Calculated properties

| formula | symmetry | system | theory | remark | highest Γ-point phonon frequency [cm-1] |
|---|---|---|---|---|---|
| Mg2CdSTe2 | C222, orthorhombic | - | GGA-PBEsol | without LO-TO splitting | 300 |
| SnGe5 (tin germanide) | P3m1, trigonal | at 3 GPa | GFN1-xTB (tight binding) | without LO-TO splitting | 267 |